sodium thallium silver telluride (NaTlAg2Te2) (P-3m1); DFT (LDA) (remark: doubtful: the gap is so narrow that the bands may be crossed or inverted); theoretical direct gap Eg,dir: 0.115 eV
intermetallic AuCu4 (I4/mmm); MS-B86bl; electronic DOS in a window of about ±0.2 eV centered on the Fermi energy: 0.307 states/eV per atom